Calculated properties

Compound & Symmetry & System & Method & Remark & Result \\
\hline
ligand-exchange pathway from RuOF4 + SiH2I2 to RuOF3I + SiH2FI in the gas phase & - & - & transition-state theory with Eckart tunneling on r²SCAN-D4//ωB97X-D3(BJ) & not checked against measurements & log10 rate constant (cm3 molecule-1 s-1, 100 °C, high-P limit) -17.6; log10 rate constant (cm3 molecule-1 s-1, 200 °C, high-P limit) -17.0; log10 rate constant (cm3 molecule-1 s-1, 300 °C, high-P limit) -16.7; log10 rate constant (cm3 molecule-1 s-1, 400 °C, high-P limit) -16.4 \\
Cl-terminated Si(100)-(2×1) (one Cl per dimer atom) & - & C atom (in CH2; bonded to 2 H, and to 2 Si of the surface) of reacted CH2 (inserted into a surface Si-Si bond), coverage 0.85 per nm² & HSE06 ΔSCF on r²SCAN+rVV10 geometries & not checked against measurements; other products may be lower & ΔE_B(C 1s) relative to C bound to 4 H in CH4(g) -1.68 eV \\
NH-terminated TiN(111) (1 ML of NH on the sites of the next N layer) & - & F atom (bonded to B; accepting an H bond from N; one of 3 alike) of intact adsorbed BF3, coverage 1.08 per nm² & RPBE ΔSCF on r²SCAN+rVV10 geometries & its lab check passed, but had no case like this; an idealized termination & F 1s core-level binding energy relative to E_F (calibrated against one experimental peak) 685.61 eV \\
reaction Ir(cod)(Cp)* → Ir(cod)* + (Cp)* on Ir(100) & - & cod: 1,5-cyclooctadiene & rev-vdW-DF2 & DFT didn't follow the whole path & stretched Ir-C bond length in the TS geometry (bond breaking) 2.33 angstrom; magnitude of the imaginary vibrational wavenumber at the saddle point, slab kept rigid 38 cm-1; q_ads(TS), net Bader charge 0.17 e; change in forward activation energy on including zero-point energy -0.02 eV \\
gas-phase ligand exchange Ru(acac)2(CO)2 + Al(CH3)2Cl → Ru(acac)Cl(CO)2 + Al(acac)(CH3)2 & - & acac: acetylacetonate & ωB97X-D3(BJ) & - & Ru-Cl distance (new bond, first product) 2.31 angstrom; Mayer bond order of the new Ru-Cl bond in the first product 1.01; partial atomic charge (Hirshfeld) on Ru in product 1 0.46 e; newly formed Al–O bond distance in product 2 1.85 angstrom; Mayer bond order of the new Al-O bond in the second product 1.34; Al Hirshfeld charge (product 2) 0.50 e \\
reconstructed clean β-Si3N4(0001) surface after replacement of 2.0 N atoms per nm² with 3 Br each & - & reaction N(surface) + 3 HBr(g) → 3 Br(surface) + NH3(g), 1.50 nm² cell & HSE06//r²SCAN+rVV10 & not checked against measurements; a rebuilt layer, which a real surface needn't reach; its edge-sharing tetrahedra may be unusually reactive & avg. reaction energy, zero to current coverage -6.87 eV; interval-averaged reaction energy (coverage from 1.3/nm² to the current coverage) -7.22 eV \\
ligand-exchange pathway from MoH2Cl3 + BH3 to MoH3Cl2 + BH2Cl in the gas phase & - & - & ωB97X-D3(BJ) & - & S(products) − S(reactants) at 298 K and 1 bar 2.7 J/(mol K); reaction zero-point energy change ΔE_ZPE 4.6 kJ/mol \\
surface dissociation step AlH2Cl* + * → AlH2* + Cl* on Al/Ru-terminated RuAl(110) & - & - & r²SCAN+rVV10//rev-vdW-DF2 & the same calculation in rev-vdW-DF2 missed its lab check; the slab's lower magnetic state isn't used & activation energy from the adsorbed reactant 1.16 eV; transition-state energy relative to the gas-phase reactant -3.18 eV \\
pristine (001) facet of m-HfO2 & - & Ru atom (bonded to 10 C) of intact adsorbed RuCp2, coverage 0.95 per nm² & PBEsol ΔSCF on r²SCAN+rVV10 geometries & not checked against measurements; the surface is metastable, as it has a lower form; a bond of the surface opens; less sure for a transition metal in a compound & core-level Ru 3d5/2 binding-energy shift (relative to Ru bonded to 10 C in gaseous RuCp2) 0.51 eV \\
Si–O bond cleavage in the silicon oxynitride cluster model Si(OH)3-OSi(NH2)3 by HF in aqueous solution & - & 3 further explicit waters, etchant at 1 mol/L, associative path & PBE0-D3(BJ)/SMD//B3LYP-D4 & this method missed its lab check; the change with temperature is unreliable & log10 of the pseudo-first-order Eyring rate constant per bond in s⁻¹ at 80 °C and 1 mol/L etchant 5.5 \\
amorphous In-Zn oxide (In:Zn = 5:1) & - & In atom (bonded to 6 O; 2.97 Å from the defect) at interstitial H (charge -1; as a hydroxyl; nearest metals Zn at 2.4 Å, In at 2.6 Å, In at 2.9 Å, In at 3.0 Å and In at 3.0 Å) & r2SCAN meta-GGA & not checked against measurements; a learned potential made the glass; the structure isn't a minimum in HSE06; it may ionize in a larger cell; metals trap two of the electrons, and in HSE06 such forms are almost never as stable as charge +1; includes a lasting rearrangement of the glass; without the cell's charged background, about 0.2 eV higher per unit of positive charge; with the core hole its sign may differ & initial-state ΔBE(In 1s) vs. the In mean in the defect-free film 0.06 eV; initial-state contribution to the In 1s binding energy shift, referenced to the same atom with no defect present -0.04 eV \\
gallium mononitride & - & Mn–vacancy complex (Mn_{Ga}–v_{N}), charge 0, spin 5/2, about Cs symmetry, nucleus: Mn with 3 N at 2.06 Å, part of the defect and with the most spin & PBEsol on HSE06 geometries & not checked against measurements & nuclear quadrupole coupling constant of ⁵⁵Mn 54.7 MHz \\
the reaction MoF6* → MoF5* + F* on Si-terminated Mo3Si(110) precovered with 14.8 F per nm² & - & 1.35 nm² cell & r²SCAN+rVV10//rev-vdW-DF2 & the same calculation in rev-vdW-DF2 missed its lab check on clean surfaces' barriers; the layer has a lower arrangement that the search missed; the saddle has no imaginary mode on a rigid slab; the surface itself rearranges; the layer rearranges into a higher form than its reference, and a lower one may exist; may include a further rebuilding of the surface; it binds differently on the clean surface & change in apparent activation energy relative to the clean surface, both measured from the gas phase 0.99 eV \\
zinc-blende GaP & F-43m & W on Ga's site, charge +1, spin 1, about Td symmetry, nucleus: P with 4 Ga at 2.35 to 2.37 Å, 5.94 Å from the atom with the most spin, mean of 12 alike & PBEsol on HSE06 geometries & - & spin-up minus spin-down electron count in the atom's Voronoi cell 0.006 electrons \\
bare W(110) & - & ordered monolayer of C6H6O (R-OH → RO* + ½ H2, R = phenyl) & rev-vdW-DF2 & not checked against measurements; a small difference, which magnifies errors; at one density or more, a ring has leant over, and binds through its carbons & incremental reaction energy per added molecule (3.54 → 4.04 nm⁻², negative if exothermic) -5.0 eV; incremental reaction energy per added molecule (4.04 → 4.72 nm⁻², negative if exothermic) -1.3 eV \\
diffusion of the interstitial O along the coincidence interface of Si-terminated CoSi2(111) with bcc Ta(110) & - & matched at 5:8 surface cells, rotated by 24.7°, Ta strained by 0.5% and -1.5% & RPBE & the same calculation in r2SCAN missed its lab check; an idealized interface & migration energy barrier in the [-101] direction 1.01 eV; migration energy barrier in the [1-21] direction 1.01 eV; minimum migration barrier over directions, relative to the bulk value 0.13 eV; migration barrier in the easiest direction minus the bulk's, plus the segregation energy -2.47 eV \\
diamond (carbon) & - & S–H complex (S_{C}–H_{i}), charge 0, spin 1/2, about Cs symmetry, nucleus: S with 1 H at 1.28 Å and 4 C at 1.71 to 1.78 Å, part of the defect and with the most spin & DD-PBE0 on HSE06 geometries & the isotropic part lacks core polarization & isotropic hyperfine parameter a for ³³S 85.8 MHz; anisotropic ³³S hyperfine parameter b (A∥ = a + 2b) 25.2 MHz \\
zinc-blende InP & F-43m & Mg on In's site next to P on In's site, charge 0, C1 symmetry, local vibrational mode: the 12th highest of 12 found about its light atoms, in a phonon gap & r2SCAN meta-GGA & further local modes may be missing & proportion of the vibrational mode's kinetic energy localised on the phosphorus of the defect 0.22; proportion of the vibrational mode's kinetic energy localised on one phosphorus atom 2.31 Å from the defect's phosphorus 0.20; proportion of the vibrational mode's kinetic energy localised on one phosphorus atom 2.30 Å from the defect's phosphorus 0.13; squared amplitude of the normalised mass-weighted eigenvector on a nearby In atom (highest value among 3 such atoms) 0.07; modal KE fraction (nearby In, 2nd highest value of 3) 0.07; mode kinetic energy fraction on the 3rd-largest contributor of 3 nearby In atoms 0.06 \\
silicon carbodiimide nitride & No. 41 & Fe substitutional on Si (Fe_{Si}) & HSE06 hybrid DFT & a charge may not be stable; this method missed its lab check & highest stable charge state 1 e \\
fifth transition state in the aqueous cleavage of the Si-N bond of SiF3-NHSi(CH3)3 (a cluster model of SiCN) by water (helped by H3PO4) & - & 3 further explicit waters, etchant at 1 mol/L, associative path; at this point: Si-N breaks & B3LYP-D4/C-PCM & - & d(Si–N) for the bond to the leaving group 2.988 angstrom; magnitude of the imaginary frequency ν‡ 86 cm-1 \\
rutile tin(IV) oxide & No. 136 & Rh substitutional on Sn (Rh_{Sn}), charge 0, spin 1/2, about D2h symmetry, nucleus: Sn with 6 O at 2.06 to 2.07 Å, 3.7 Å from the atom with the most spin, mean of 4 alike & HSE06 hybrid DFT & - & spin-up minus spin-down electron count in the atom's Voronoi cell 0.000 electrons \\
thermal Ru ALD on the Ru(10-15) surface with Ru(PhEt)(1,3-CHD) precursor followed by NH3 co-reactant & - & doses: 10 Pa for 2 s then 100 Pa for 10 s, with 5 s purges, PhEt: ethylbenzene, chd: 1,3-cyclohexadiene & a mean-field microkinetic model on RPBE//rev-vdW-DF2 (worse than guessing on published processes) & this model missed its lab check; every site acts as a step edge in the model; the precursor already loosens a ligand as it lands; the model has no sink for the precursor's carbon, so any that stays limits growth; unlimited, CVD-like growth from an endless supply of gas, with solid C favoured; not yet steady & net Ru atom uptake per ALD cycle at 200 °C 0.61 atoms/nm² \\
4H-carborundum & - & S substitutional on C paired with a vanadium substitutional on Si, in its lowest form at each charge & HSE06 hybrid DFT & not checked against measurements & relaxation volume ΔV_rel of the +2 charge state, Fermi energy at the valence band edge 11.3 Å³; relaxation volume in charge state +2 with the Fermi level at the conduction band minimum 12.0 Å³; gradient of formation energy against tensile biaxial strain, (001) plane, charge +2, p-type limit (E_F at VBM) -482 meV/%; minimum ∂E_form/∂ε over orientations, uniaxial tension along [100] with lateral relaxation, charge state +2, Fermi level at E_v -192 meV/%; max. dE_f/dε over orientations (uniaxial stress ∥ [100], tensile ε > 0, q = +2, E_F = E_VBM) -189 meV/% \\
H-saturated 3C-SiC(001) (2×1) surface & - & neutral N atom on C's site, 1.52 nm² cell & r²SCAN+rVV10 & - & average bond distance ⟨r⟩ to the surrounding host atoms for N in the second atomic plane 1.88 angstrom; average length of the N–host bonds in the fourth atomic layer, in the trough between dimer rows 1.92 angstrom; average length of the N–host bonds in the fourth atomic layer, directly beneath a dimer row 1.90 angstrom; mean bond length ⟨d(N–host)⟩ for N at a site in the 6th atomic layer 1.91 angstrom; mean length of the N atom's bonds to the host (in the eighth atomic layer) 1.90 Å \\